Computed values

Task: estimate the r²SCAN result for Ca2MgZn3Si4 (P-4m2).
Answer: mean net atomic charge of Ca from Bader analysis 1.41 e, mean net atomic charge of Mg from Bader analysis 1.57 e, mean net atomic charge of Zn from Bader analysis -0.11 e and mean net atomic charge of Si from Bader analysis -1.02 e

Q: What does r²SCAN give for ScMgGe (Pnma, #62)?
A: The mean net atomic charge of Sc from Bader analysis is 1.43 e, the mean net atomic charge of Mg from Bader analysis is 1.49 e and the mean net atomic charge of Ge from Bader analysis is -2.91 e.

Q: What does r²SCAN give for ZrRhPtCu (Pmmm, #47)?
A: The mean net atomic charge of Zr from Bader analysis is 1.79 e, the mean net atomic charge of Rh from Bader analysis is -0.70 e, the mean net atomic charge of Pt from Bader analysis is -1.10 e and the mean net atomic charge of Cu from Bader analysis is 0.01 e.

Task: estimate the r²SCAN result for SrNiRhP2 (I-4m2).
Answer: mean net atomic charge of Sr from Bader analysis 1.44 e, mean net atomic charge of Ni from Bader analysis 0.14 e, mean net atomic charge of Rh from Bader analysis -0.30 e and mean net atomic charge of P from Bader analysis -0.64 e

Q: What does r²SCAN give for Ca2IrC2 (P-3m1, #164)?
A: The mean net atomic charge of Ca from Bader analysis is 1.40 e, the mean net atomic charge of Ir from Bader analysis is -1.03 e and the mean net atomic charge of C from Bader analysis is -0.88 e.

Q: What does r2SCAN+rVV10 give for C20H36Cl2CuN12O8 (P-1)?
A: The mean net atomic charge of Cu from Bader analysis is 1.07 e, the mean net atomic charge of C from Bader analysis is 0.44 e, the mean net atomic charge of O from Bader analysis is -1.06 e, the mean net atomic charge of N from Bader analysis is -1.09 e, the mean net atomic charge of H from Bader analysis is 0.14 e and the mean net atomic charge of Cl from Bader analysis is 3.30 e.

Q: What does r²SCAN give for AgZn3(CO3)4 (C2, #5)?
A: The mean net atomic charge of Ag from Bader analysis is 1.05 e, the mean net atomic charge of Zn from Bader analysis is 1.48 e, the mean net atomic charge of C from Bader analysis is 2.39 e and the mean net atomic charge of O from Bader analysis is -1.25 e.

Q: What does r2SCAN+U give for MnCr2TeO8 (Cmmm, #65)?
A: The mean net atomic charge of Mn from Bader analysis is 2.05 e, the mean net atomic charge of Cr from Bader analysis is 1.94 e, the mean net atomic charge of Te from Bader analysis is 3.47 e and the mean net atomic charge of O from Bader analysis is -1.17 e.